DFT results

According to DFT-r2SCAN, inverse spinel cadmium stannate in Imma (remark: without LO-TO splitting) has a highest zone-center phonon of 615 cm⁻¹.